DFT results

Task: estimate the PET-OMAD-S (machine-learned potential) result for ordered AlAs₀.₅Sb₀.₅ (P-4m2) ((001) in-plane biaxial strain of -1.2%) (remark: without LO-TO splitting).
Answer: highest Γ-point phonon frequency 355 1/cm

Task: estimate the PET-OMAD-S (machine-learned potential) result for intermetallic Mg₄RhAu (P4/mmm).
Answer: lowest zone-center optical phonon frequency (negative if imaginary) 50.74 1/cm

Task: estimate the PBEsol+D3(BJ) result for intermetallic SrMgZnIn₂ (I-4m2).
Answer: atomic volume 24.0 A^3/atom

Task: estimate the DFT-HSE06 result for Cu2CdSiSSe3 (Cm) (+1.6% uniaxial strain along [100]) (remark: without LO-TO splitting).
Answer: highest Γ-point phonon frequency 473 1/cm

Task: estimate the DFT-PBEsol result for Fr2LuAgI2Br4 (I4/mmm).
Answer: theoretical energy band gap 2.37 eV

Task: estimate the DFT-r2SCAN result for TiMo₂Se₆ (titanium molybdenum selenide) (P3m1) ((0001) in-plane biaxial strain of -1%).
Answer: D(E) averaged from about 0.2 eV below to about 0.2 eV above EF 0.136 states/eV per atom

Q: What does DFT-PBEsol give for In₃Ag₃TeSe₅ (Cm)?
A: The B0 is 68 GPa.

Q: What does DFT-PBEsol give for Heusler Co₂FeGe (+1.6% [111] uniaxial strain)?
A: The D(E) averaged from about 0.2 eV below to about 0.2 eV above EF is 1.161 states/eV per atom, the mean magnitude of the group velocity on the Fermi surface is 2.107 10⁵ m/s, the spin polarisation in the vicinity of the Fermi level is -67.38 %, the max. atomic spin moment ms is 2.807 μB, the strain energy is 2.565 meV/atom and the applied uniaxial stress (σ > 0 for tension) is 4.599 GPa.

Task: estimate the DFT-r2SCAN result for intermetallic WPt₅ (P-62m) (P = 6 GPa).
Answer: volume change -1.929 %

Q: What does DFT-PBEsol give for Nb3MoRu2 (Cmmm)?
A: The B0 is 250 GPa.

Q: What does DFT (LDA) give for ScAuPb (F-43m)?
A: The lowest zone-center optical phonon frequency (negative if imaginary) is 140.9 1/cm.

Q: What does DFT-PBEsol give for Ir2PdLi3 (Cmmm) (on the lattice of Ir2PdZn3) (remark: without LO-TO splitting)?
A: The highest Γ-point phonon frequency is 498 1/cm.

Task: estimate the PBEsol+DMFT result for BaMn₂Bi₂O (barium manganese bismuth oxide) (P4/mmm).
Answer: maximum long-time d-shell magnetic moment in the paramagnetic phase 3.704 μB and largest instantaneous d-electron local moment 3.855 μB

Task: estimate the DFT-r2SCAN result for SrCa2Ga (P4mm).
Answer: electrical resistivity at 300 K 33.1 μΩ-cm

Task: estimate the DFT-HSE06 result for B₂PN (P-4m2).
Answer: theoretical energy band gap 1.31 eV

Task: estimate the DFT-PBEsol result for BeTe (F-43m) (-1.5% uniaxial strain along [001]).
Answer: atomic volume 21.9 A^3/atom